At the r2SCAN level, Y3Ni2Ge3 in Cmcm shows a shear elastic modulus of 67 GPa and a Young's modulus E of 164 GPa.
According to r²SCAN+rVV10, the (112) surface of Ag2BeSiS4 in I-4 has a surface formation energy of 0.73 J m⁻².
At the r2SCAN level, ZrFe6Ga6 in Immm shows a formation energy from the elements of -0.27 eV atom⁻¹.
At the r2SCAN level, the (001) Nb2LiO5 surface in Cmcm shows a surface formation energy of 0.83 J m⁻².